DFT results

wurtzite GaN (P63mc), Li on Ga's site next to O on N's site, net spin 2 μB at charge +1 and 1 μB at charge 0; HISS (remark: such barriers missed their lab check, and real ones can be far lower); Marcus capture barrier (electron capture at charge +1) 1.99 eV; classical capture barrier from the configuration-coordinate curves (hole capture at charge 0) 0.02 eV; Marcus capture barrier (hole capture at charge 0) 0.03 eV
α-cristobalite SiO2 (101) with silanol number αOH = 4.9 nm⁻² (single silanols), surface O atom (bonded to Si, and to Si of the adsorbate; 0.1 Å above the adsorbate-free surface's top heavy atom) beside the adsorbed product of the step O-SiHCl2* + O3 → O-SiCl2(OOOH)* (earlier: SiHCl3 binds at O-H and loses Cl as HCl), areal coverage of 0.61 per square nanometer; r2SCAN ΔSCF on r2SCAN+rVV10 geometries (remark: its lab check passed, but had no case like this; the product may have lower forms); core-level O 1s binding energy (from the vacuum level of the adsorbate-free surface, calibrated to one measured line) 538.33 eV; core-level O 1s binding-energy shift (relative to the substrate's own line) 0.35 eV; initial-state part of the O 1s shift (relative to the substrate's own line) 0.38 eV; final-state (screening) part of the O 1s shift (relative to the substrate's own line) -0.03 eV